Computed values

Compound; System; Functional; Remark; BE(Ta 4f7/2) relative to the Fermi edge with single-line experimental calibration [eV]
bare cubic TaN(100), distorted; "surface Ta atom (bonded to 3 N, and to O of the adsorbate; 0.1 Å above the adsorbate-free surface's top heavy atom) beside adsorbed atomic O, coverage 0.65 per nm²"; r2SCAN ΔSCF on r2SCAN+rVV10 geometries; "its lab check passed, but had no case like this; the thin slab distorts; the surface is metastable, as it has a lower form; a lower magnetic state wasn't used; the slab is probably too thin, so it may be 0.4 eV off; its calibration, in a metal, may not carry over; a bond of the surface opens"; 24.26